DFT results

[HSE] PdAgSn4 [P4/mmm], (101) surface, 7.6 Å film: WF = 4.2 eV
[r2SCAN+rVV10] Ti2Co3Si [P63/mmc], (10-10) surface, 4.1 Å film: WF = 4.2 eV
[HSEsol] VIr2Zn(110) surface [P4/mmm], 5.9 Å thick layer: WF = 5.1 eV
[r²SCAN] Pt5Sn(010) surface [Cmmm], 11.9 Å thick layer: WF = 5.4 eV
[r²SCAN] RuNi4Al5(110) surface [P4/mmm], 8.3 Å thick layer: WF = 4.8 eV
[GGA-PBEsol] Y3NiGa3Si2 [P-62m], (10-10) surface, 5.9 Å film: WF = 3.4 eV
[r²SCAN] Rh3GeBi2(100) surface [Cmc21], 5.8 Å thick layer: WF = 4.3 eV
[GGA-PBEsol] Ru3Pt5(110) surface [P4/mmm], 9.6 Å thick layer: WF = 5.5 eV
[rVV10] Hf3Ta2S2Se8 [Cm], 2D sheet, 1-layer: WF = 5.3 eV
[GGA-PBEsol] Ta4NbMo5 [P4/mmm], (110) surface, 4.5 Å film: WF = 4.6 eV
[r2SCAN+SOC] LaRhSn2(001) surface [Cmcm], 9.2 Å thick layer: WF = 4.1 eV
[r2SCAN+D3(BJ)] KTiS2(11-20) surface [R3m], 5.3 Å thick layer: WF = 3.0 eV
[r²SCAN] CrPd3Cu3(0001) surface [P63/m], 6.6 Å thick layer (remark: not the ground state): WF = 4.9 eV
[GGA-PBEsol] MnO2, film with its surfaces parallel to the (001) planes, ca. 10 Å thick (remark: not the ground state): WF = 6.7 eV
[HSE] BaSr, film with its surfaces parallel to the (001) planes, thickness of about 10 Å, with substitution of the outermost Sr by Eu (remark: doubtful: this k-mesh is coarse for a metal): WF = 2.3 eV
[MS-B86bl] Heusler Ni2CuSb(110) surface, 10.4 Å thick layer: WF = 4.5 eV
[r²SCAN] YSc2Pd4Zn(11-20) surface [R-3m], 6.8 Å thick layer: WF = 3.6 eV
[r2SCAN+rVV10] Ba2Au(100) surface [I4/mcm], 3.9 Å thick layer: WF = 2.1 eV
[GGA-PBEsol] Y2PdGa [P4/mmm], (110) surface, 7.4 Å film: WF = 3.5 eV
[r²SCAN] InSn5 [Cmmm], (010) surface, 21.6 Å film: WF = 4.3 eV
[HSE] RhPt5Pd4(110) surface [P4/mmm], 5.8 Å thick layer: WF = 5.4 eV
[WC] TiW3(0001) surface [R-3m], 4.6 Å thick layer: WF = 3.1 eV
[MS-PBEl] SrLaSi4(100) surface [I-4m2], 6.6 Å thick layer: WF = 3.3 eV
[GGA-PBEsol] La2AgSn2, film with its surfaces parallel to the (100) planes, ca. 8 Å thick, in the ordered crystal's own setting: WF = 2.9 eV
[r²SCAN] Mg2Sc3Ni2, film with its surfaces parallel to the (110) planes, ca. 11 Å thick, in the ordered crystal's own setting, outermost Mg sites occupied by Li (remark: doubtful): WF = 3.3 eV
[HSE12s] CaYRhGa(010) surface [Amm2], 8.1 Å thick layer: WF = 3.0 eV
[rVV10] Rh3Sn4, film with its surfaces parallel to the (100) planes, ca. 12 Å thick: WF = 4.5 eV
[r²SCAN] Au4Ag(110) surface [C2/m], 3.4 Å thick layer (remark: doubtful): WF = 5.0 eV
[r²SCAN] B20 NiSi [P213], (001) surface, 8.9 Å film: WF = 4.8 eV [experiment: NiSi (Pnma): work function = 4.7 eV]
[r2SCAN+SOC] VPtGa(100) surface [I4mm], 9.7 Å thick layer: WF = 4.3 eV
[r²SCAN] RuCu(11-20) surface [P-6m2], 7.8 Å thick layer: WF = 4.5 eV
[WC] Ti3S(110) surface [Cmcm], 9.4 Å thick layer: WF = 2.8 eV